Gd4B2C3 (Pbam) / PBE+U / formation energy -0.16 eV/atom
Fe2CoNi (No. 139) / MACE-MPA-0 (machine-learned potential) / formation energy 0.01 eV/atom
HfSi3C3Sn (No. 156) / PET-MAD-S 1.6 (machine-learned potential) (remark: doubtful: it includes the strain energy of another functional's geometry) / formation energy 0.18 eV/atom
ordered Hf0.5Zr0.5C (No. 123) / DFT (LDA) / formation energy -0.99 eV/atom
PbSi2CGe2 (P3m1) / DFT-PBE (remark: doubtful: the cells may differ in a second way, such as a distortion that only some of them made, so their differences needn't come from the stated change) / formation energy 0.30 eV/atom
RuNiSi4 (No. 166) / DFT-PBE / formation energy -0.31 eV/atom
Cr3NiPb4 (No. 164) / DFT (LDA) (remark: doubtful: it includes the strain energy of another functional's geometry) / formation energy 0.57 eV/atom
SnGe6Si3 (Cm) / r2SCAN+rVV10 (remark: doubtful: it includes the strain energy of another functional's geometry) / formation energy 0.04 eV/atom
Ca2NiH4 (Cmmm) / PET-OMat-S (machine-learned potential) / formation energy -0.41 eV/atom
ordered Mo0.5W0.5Co2 (No. 187) / DFT-r2SCAN (remark: doubtful: a missing or small moment may come from starting with too little spin, or none) / formation energy 0.18 eV/atom
ordered W0.25Mo0.75S2 (No. 187) / rev-vdW-DF2 / formation energy -1.04 eV/atom
MgCoGe2O6 (No. 15) / PBE+U / formation energy -2.18 eV/atom
indium monotelluride (No. 187) / r2SCAN+D3(BJ) (remark: doubtful: it includes the strain energy of another functional's geometry) / formation energy -0.45 eV/atom; vs measured: InTe (I4/mcm): formation enthalpy -17.2 kcal/mol (298 K)
tantalum mononitride (No. 186) / DFT-PBEsol / formation energy -0.87 eV/atom; vs measured: TaN (phase not stated): formation enthalpy -58.2 kcal/mol, or -1.26 eV/atom (298 K)
ordered Sb0.5As1.5Ga (No. 44) / DFT (LDA) (remark: doubtful: it relaxed to a cell whose proportions differ from the given one's by over 8%) / formation energy -0.03 eV/atom
CrFe3Ge8 (No. 21) / DFT (LDA) / formation energy -0.13 eV/atom